DFT results

Formula	Space group	Case	Method	Remark	Result
Cd2SPo	I-42d	(110) surface, 8.9 Å film	DFT-r2SCAN	-	VBM depth below vacuum 5.56 eV
Mg-Ni-Sn compound Mg₁₄NiSn	Amm2	neutral Mg vacancy (V(Mg)) (site 1 of 7), periodic cell with 32 atoms	DFT-HSE06	-	average DOS within approximately ±0.4 eV of the Fermi level 0.336 states/eV per atom
trititanium aluminide	Pm3̄n	Ga-for-Al substitution (Ga(Al)), 1/8 substitution	OFR2	doubtful: it includes the strain energy of another functional's geometry	energy of substitution -0.42 eV
Hf-Ti-Al compound Hf₂Ti₂Al₃	Cmmm	Sc-for-Hf substitution (Sc(Hf)), 1/8 substitution	r2SCAN+D3(BJ)-ATM	-	energy of substitution 0.31 eV
lanthanum ruthenium antimonide (LaRu₂Sb₂)	Cmme	Mn-for-Ru substitution (Mn(Ru)) (5-fold site), 1/12 substitution	SevenNet-l3i5 (machine-learned potential)	-	energy of substitution 0.49 eV
osmium disilicide	Cmce	Ru-for-Os substitution (Ru(Os)) (site 2 of 2), 1/8 substitution	PET-OMat-S (machine-learned potential)	-	energy of substitution -0.22 eV
ordered Sc₀.₄In₀.₂Al₀.₄N	Imm2	neutral Al vacancy (V(Al)) (site 2 of 2), periodic cell with 50 atoms	DFT-r2SCAN	-	mean outward relaxation of the nearest neighbours around the defect 0.167 angstrom; largest displacement magnitude among host-lattice atoms 0.203 angstrom
Pt3Ni	Pmmm	-	HSE12	-	average DOS within approximately ±0.2 eV of the Fermi level 0.477 states/eV per atom; near-EF spin polarization -42.28 %; largest local magnetic moment (spin contribution) 1.439 μ_B
Y-Au-Ga compound YAu₂Ga₂	I4/mmm	neutral Au self-interstitial (Auᵢ), 25-atom cell, chemical potentials of the pure elements	DFT-PBEsol	-	energy of formation 0.93 eV
OSeZn₂	I4̄2d	-	SG4	-	electron band mass 0.08 mₑ
Hf-Ti-Zn-Ga compound HfTiZnGa	I4̄m2	-	DFT-HSE06	-	calculated band-gap energy 0.00 eV
yttrium gallium copper oxide (YGa₃Cu₄O₈)	C2/m	-	DFT-r2SCAN	-	ρ 5.853 g/cm^3; mean nearest-neighbour distance 1.895 angstrom; a 23.52 angstrom; unit cell dimension b 3.116 angstrom; unit-cell edge length c 5.406 angstrom; conventional unit-cell parameter β 103.1 deg
Ta-Ti-Co compound TaTiCo₆	Pmm2	-	DFT-r2SCAN	doubtful	average DOS within approximately ±0.4 eV of the Fermi level 0.781 states/eV per atom; near-EF spin polarization -47.41 %; largest local magnetic moment (spin contribution) 1.612 μ_B
cobalt aluminum silicide (Co₂Al₃Si)	Fd3̄m	Fe-for-Co substitution (Fe(Co)), 1/8 substitution	BEEF-vdW	-	energy of substitution 0.16 eV
SSb₄Sc₅(110)	I4/mmm	11.4 Å slab	DFT (LDA)	-	work function Φ 4.32 eV
La-Pt-Au compound La₈PtAu₂	-	(110) thin film, ~10 Å thick, indexed on the ordered crystal's axes	HISS	-	average DOS within approximately ±0.2 eV of the Fermi level 0.962 states/eV per atom